Computed values

formula  symmetry  system  theory  remark  result
GaP  F-43m  Si on Ga's site at the P core of the Lomer edge dislocation, Burgers vector 1/2⟨110⟩, line along ⟨110⟩, glide plane (001), core structure: 5/7 ring, one defect per 15.4 Å of line  HSE06 on r²SCAN geometries  the same calculation in r2SCAN missed its lab check in Si; includes the potential of a charged line, which depends on the cell; the crystal between the cell's cores is strongly sheared  defect–dislocation binding energy at EF = EV + 0.37 eV, positive for attraction 0.30 eV; defect–dislocation binding energy at EF = EV + 1.59 eV, positive for attraction 0.30 eV
reaction cyclo[C(CH3)N(CH3)SiHN(CH3)]* → SiHN(C(CH3)(NCH3))(CH3)* on Ni/Si-terminated NiSi(010) (axes b < a < c)  -  -  RPBE//rev-vdW-DF2  the top lies below the separated reactants or products  forward activation barrier from the adsorbed reactant -0.02 eV
a-In–Ga–Zn–O with cation ratio In:Ga:Zn = 5:1:3  -  O atom (bonded to 3 In and 1 Zn; 3.24 Å from the defect) at an O vacancy with one H 3.7 Å away (charge +1; as H on metal; the missing O was bonded to 3 In and 1 Zn; the metals nearest to the vacant site are Zn at 1.6 Å, In at 2.1 Å, In at 2.6 Å, Zn at 3.0 Å and In at 3.0 Å)  HSE06 on r²SCAN geometries  such values missed their lab check; a learned potential made the glass  nuclear quadrupole coupling constant C_Q of ¹⁷O -2.79 MHz
Re on Mo's site beside O on Se's site in free-standing monolayer 2H-MoSe₂  -  -  r²SCAN+rVV10  -  charge state with the lowest formation energy at midgap EF 1 e
In₀.₅Ga₀.₅P(001)-(2×2):H  -  band of the bend of PH bonded to Ga, In and P (the lower in wavenumber of 2 such; one mode per cell) at the reacting site before the step Zn(CH3)2(g) + H* → ZnCH3* + CH4(g) (at a surface P atom; with one H on each dimer), cell area 1.3 nm²  r²SCAN+rVV10  -  harmonic frequency ω 591 cm^-1; harmonic wavenumber after deuteration (H → D) 437 cm^-1
oxidation of the Si-Si bond in the SiGe cluster model Si(OH)₃-Si(SiH₃)₂GeH₃ by aqueous H₂O₂  -  extra explicit H2O: 3, etchant: 1 mol/L, reaction type: multistep oxidation  ωB97M-V/C-PCM//B3LYP-D4  this method missed its lab check; in ωB97M-V/SMD it lies below a neighboring minimum, so is no barrier from that side  first transition-state free energy with respect to infinitely separated reactants (silicon–oxygen bond formation and hydrogen transfer, 25 °C) 74.5 kJ/mol
gas-phase dissociative electron attachment e⁻ + B(NH2)(NHtBu)2 → B(NH2)(NHtBu) + NHtBu⁻  -  -  ωB97M-V//ωB97X-D3(BJ)  not checked against measurements  0 K thermochemical limit for the reaction 4.30 eV
clean AlN(101̄0) surface  -  C atom (in C2H6N; bonded to 3 H and N; C-N 1.45 Å) of reacted HfCp(NMe2)3 (split into C9H17HfN2 (on Al and N) and C2H6N (on Al)), surface coverage 0.59 nm⁻²  PBEsol ΔSCF on r²SCAN+rVV10 geometries  not checked against measurements; other products may be lower  C 1s core-level shift relative to C bonded to 3 H and one N in gas-phase CpHf(NMe2)3 -0.80 eV
Co monomer on a monolayer of Ru strained pseudomorphically to Pt(111)  -  -  PBEsol  the added element's arrangement is assumed  nearest-neighbor Ru distance at the lowest-energy site 2.28 Å; vertical distance above the outermost atom of the clean surface, at the minimum-energy site 1.36 Å; Bader charge q in the most favorable site 0.10 e; Hirshfeld spin moment (absolute value) of the adsorbed atom at its global-minimum adsorption site 1.03 Bohr magnetons
Al₂O₃  -  aluminum recoil atom, structure: corundum, PKA coordination: 6 O, cell: 190 atoms, temperature: 0 K, recoil angle to [0001̄]: ~3°, angle from head-on to a bonded neighbor: 61°, impact parameter: 0.2 Å (Al atom 3.8 Å ahead), recoil energy: 15.7 eV, one trajectory  r²SCAN molecular dynamics  -  distance of the primary knock-on atom (PKA) from its initial position at 3.19 fs 0.33 Å; distance of the primary knock-on atom (PKA) from its initial position at 5.31 fs 0.55 Å; distance of the primary knock-on atom (PKA) from its initial position at 7.48 fs 0.76 Å; distance of the primary knock-on atom (PKA) from its initial position at 10.9 fs 1.07 Å; distance of the primary knock-on atom (PKA) from its initial position at 15.78 fs 1.50 Å; distance of the primary knock-on atom (PKA) from its initial position at 23.73 fs 2.09 Å
near-interface V_O in a ZrO₂/SiO₂/Si(001) heterostructure  -  4.7 Å deep in a-ZrO₂, measured from interface 3, the 2nd SiO₂/ZrO₂ interface, 3-fold Zr-coordinated site  HSE06  one site in one model; one charge is only metastable; the glass itself may hold the carrier; not converged with the cell's size; this method missed its lab check; includes rebonding  vertical transition level relative to the Si valence band maximum, q = -1 → 0 0.33 eV; E_rel (q: -1 → 0, after the vertical transition) 0.95 eV; offset ΔQ of the potential energy minima in the configuration coordinate diagram, 0/-1 4.5 amu^½ Å
mono-F-terminated Si(111), one F per top-layer Si  -  etch step ClF(g) → Cl (on the site's own Si) + F (on the site's own Si), with the surface's Si-Si (the named bond) and Si-F parted, and Si-F formed (the first reaction of ClF near the Si-Si back bond of (*Si)3SiF), 1.15 nm² surface cell  r²SCAN+rVV10  -  F-Cl separation at the saddle point (bond broken in the reaction) 1.88 Å; lower limit of the imaginary vibrational frequency at the transition state 427 cm^-1
reaction Cu(hfac)2(g) + 4 Al(CH3)3(g) → CuAl2(s) + 2 Al(hfac)(CH3)2(g) + 8/3 CH3CCH(g) + 20/3 H2(g)  -  hfac: hexafluoroacetylacetonate  ωB97M-V with measured sublimation enthalpies and rev-vdW-DF2's formation energy of the solid  this method missed its lab check  reaction enthalpy at 298 K 2.04 eV
SF₆ on rutile SnO₂(110) with a fluorinated surface of 4.7 terminal and 4.7 bridging F per nm²  -  molecular adsorption, coverage 0.78 nm⁻²  rev-vdW-DF2//r²SCAN+rVV10  not checked against measurements; depends on the slab's thickness  adsorption energy E_ads (negative = exothermic) -0.19 eV
amorphous ternary oxide containing gallium and zinc in a mole ratio of 5 to 1  -  Ga atom (bonded to 5 O; to 4 O without the defect; 2.71 Å from the defect) at interstitial H (charge -1; as a hydroxyl; nearest metals Zn at 2.3 Å, Ga at 2.3 Å, Ga at 2.4 Å, Ga at 2.7 Å and Ga at 3.0 Å)  r2SCAN  such values missed their lab check; a learned potential made the glass; metals trap two of the electrons; includes a lasting rearrangement of the glass  ⁷¹Ga quadrupole coupling constant (C_Q) -21.5 MHz; asymmetry ηQ of the quadrupole coupling tensor 0.48
zinc-blende CdTe  F-43m  interstitial H, charge -1  r2SCAN  such values missed their lab check, which had only other elements  initial-state Cd 3d core-level shift (CLS) in binding energy vs. pristine bulk, mean over 2 atoms 2.0 Å from the defect centre -0.61 eV; initial-state Cd 3d core-level shift (CLS) in binding energy vs. pristine bulk, mean over 2 atoms 3.0 Å from the defect centre -0.34 eV; initial-state Te 3d BE shift vs. pristine bulk (one atom, 3.3 Å from defect center) -0.60 eV; initial-state Te 3d core-level shift (CLS) in binding energy vs. pristine bulk, mean over 4 atoms 3.4 Å from the defect centre -0.35 eV; initial-state Te 3d BE shift vs. pristine bulk (one atom, 3.5 Å from defect center) -0.23 eV; initial-state Te 3d core-level shift (CLS) in binding energy vs. pristine bulk, mean over 2 atoms 5.3 Å from the defect centre -0.45 eV
monoclinic Ga₂O₃  -  Sb at the Ga position, 6-fold O-coordinated Ga site, mean distance 2.00 Å, total magnetic moment 0 μB for q = +2 and 1 μB for q = +1  HISS  one charge is never the lowest (negative U)  generalized coordinate change ΔQ, charge states +2/+1 2.13 amu^½ Å; ΔR_max between charge states +2 and +1 0.20 Å
layered hexagonal phase of AlN with silicon on 6.25% of the cation sites and a compensating cation-vacancy concentration of 2.08% of those sites, constrained to stay flat  -  in-plane lattice fixed to that of wurtzite (0001) at +1% biaxial strain, one Al₄₄Si₃N₄₈ special quasirandom structure  HSE06 on r²SCAN+rVV10 geometries  not checked against measurements  ΔEv (Ev minus that of the wurtzite film, anion-referenced) 0.14 eV; CBM relative to the wurtzite film's CBM (anion-aligned) 0.79 eV
Ca_i in amorphous Zr₂Al₂O₇  -  EF = Eg/2 above the VBM  HSE06 on r²SCAN geometries  not checked against measurements; a learned potential made the glass  stable charge state q 2 e
the reaction SiH2Cl2* → SiHCl2* + H* on Sc/Si-terminated ScSi(010) (axes c < a < b)  -  -  RPBE//rev-vdW-DF2  a much lower path may exist; it probably has a faster way to split; DFT didn't follow the whole path; a reactant or product has no intact minimum  forward activation barrier from the adsorbed reactant 1.63 eV; transition-state energy relative to the gas-phase reactant 0.06 eV
hydroxylated m-ZrO₂(1̄11) slab with 4.5 bridge-bonded OH per nm² of surface  -  surface O atom (bonded to H and Zr; accepting an H bond from O; 0.4 Å above the adsorbate-free surface's top heavy atom) beside intact adsorbed SiH(NMe2)3, surface coverage 0.75 nm⁻²  PBEsol ΔSCF on r²SCAN+rVV10 geometries  its lab check passed, but had no case like this; a bond of the surface opens  O 1s BE (vs. E_vac of the adsorbate-free surface, one-point calibration to experiment) 535.45 eV; O 1s core-level shift with respect to the substrate line 0.62 eV
O vacancy with added N near the amorphous ZrO₂/amorphous SiO₂ interface  -  d_int = 0.3 Å (in a-ZrO₂, from interface #1)  TASK  one site in one model; shallow levels aren't counted; the passivant doesn't stay bonded at the defect; the defect moves or rebonds away from this site; includes a wider rearrangement of the stack; a more oxidized form may be more stable; a charge that is stable in HSE06 wasn't tried in r2SCAN  equilibrium charge state for EF = E_VBM of a-ZrO₂ 5 e; stable charge state at the CBM of amorphous ZrO₂ -1 e
aqueous conversion of [Sn(C3H2O4)(OH)3(H2O)]⁻ (distorted octahedral, singlet, ligand bound by 2 carboxyl O) to [Sn(C3H2O4)(OH)3(H2O)2]⁻ (octahedral, singlet, ligand bound by 1 carboxyl O)  -  balanced by liquid water; ligand, in any protonation state: malonate  ωB97M-V/SMD//B3LYP-D4 with no outer waters  not checked against measurements  standard Gibbs energy change at 25 °C 32.8 kJ/mol
vacancy-compensated Al-doped ZrO₂ (monoclinic, P21/c) with 12.5% Al on cation sites and 3.12% vacancies on O sites  -  epitaxially strained to the (111) plane of the polar phase at +2% biaxial strain, in its own lowest-energy orientation, single Zr₂₈Al₄O₆₂ SQS  PBEsol  not checked against measurements; the polar phase is strongly distorted  total energy relative to the ferroelectric orthorhombic (Pca2_1) film 7.6 meV per formula unit